First-principles data

crystal	symmetry	system	theory	remark	result
reaction FeI(CO)<sub>2</sub>(g) + e⁻ → Fe(CO)<sub>2</sub>⁺(g) + I⁻(g) + e⁻	-	-	r2SCAN-D4//ωB97X-D3(BJ)	not checked against measurements	0 K thermochemical limit for the reaction 6.82 eV
cobalt monosilicide (CoSi)	P2<sub>1</sub>3	self-supporting film (orientation (100), thickness 0.44 nm), 8 atomic layers, both surfaces Co/Si-terminated and cleaved 1.32 Å above the next Co/Si layer	PBEsol on rescaled r2SCAN geometries	functionals differ widely on its moments	Fermi-level DOS per atom 0.889 states/(eV atom)
gas-phase reaction SiH2Cl2 → SiHCl + HCl	-	-	CCSD(T)//PBE0-D3(BJ)	not checked against measurements	one-step activation enthalpy at 298 K 299.2 kJ/mol
native copper oxide modeled as Cu<sub>2</sub>O(100) with 5.6 bridging OH nm⁻²	-	reaction Ru(acac)2(CO)2 → Ru(acac)(CO)2* + acac* (Ru(acac)2(CO)2 = bis(acetylacetonato)dicarbonylruthenium), 1.43 nm² surface unit cell, gas-phase pressure of 10 Pa	transition-state theory on r2SCAN+rVV10	this method missed its lab check on sticking probabilities; a lower path may exist; with estimated vibrations	lg(A/s⁻¹) for the forward reaction of the adsorbed reactant, T = 250 °C 11.9; base-10 logarithm of the unimolecular rate constant from the adsorbed state in s⁻¹ at 250 °C 0.6
bare Ru(0001) versus methylated amorphous SiO2 (a model of SiOCH), with 2.8 Si-CH3 and 1.4 OH per nm²	-	initial uptake of RuO4 after the inhibitor trimethylamine (100 Pa; a full layer wherever it stays), precursor at 10 Pa	transition-state theory on rev-vdW-DF2//r2SCAN+rVV10 (no better than guessing on published processes)	this method missed its lab check on sticking probabilities; first steps on ideal surfaces, not a film's selectivity; one patch of a glass that a learned potential made; the slab may have a lower form; this approach missed its lab check on selectivity; uptake on Ru(0001) may be too high; uptake on SiOCH may be too low	log10 of the Ru(0001)/SiOCH uptake rate ratio at 150 °C 13.8; log10 of the Ru(0001)/SiOCH uptake rate ratio at 250 °C 11.9; log10 of the Ru(0001)/SiOCH uptake rate ratio at 350 °C 10.6
amorphous InGaZnO_x (In/Ga/Zn molar ratio 1/3/2)	-	Zn atom (bonded to 4 O at 1.88 to 2.27 Å), pristine structure from quench run 2	r2SCAN with semicore states	such values missed their lab check; a learned potential made the glass	QCC C_Q for Zn-67 52.0 MHz
the reactant complex of the gas-phase oxidative addition Ir(acac) + SiH2Cl2 → Ir(SiH2Cl)(acac)Cl	-	singlet; acac: acetylacetonate	r2SCAN-D4//ωB97X-D3(BJ)	not checked against measurements	ΔH(298 K) relative to separated reactants -90.7 kJ/mol
gas-phase electron-impact dissociative ionization e + InH<sub>2</sub>(NH<sub>2</sub>) → InH(NH<sub>2</sub>)⁺ + H + 2e	-	-	PBE0-D3(BJ)//ωB97X-D3(BJ)	not checked against measurements; a structure keeps a stray imaginary mode	0 K thermochemical limit for the reaction 9.56 eV